Computed values

formula, method, remark, bond dissociation energy at 0 K [eV]
gas-phase dissociation SnMe2Et → SnMeEt + CH3, CCSD(T)//ωB97X-D3(BJ), not checked against measurements, 1.65